crystal, space group, method, lightness (L*), colour parameter a*, CIE 1976 b* coordinate, CIELAB chroma
Ca3Ni7Zn2, "R-3m, #166", r2SCAN, 81, -2, 9, 9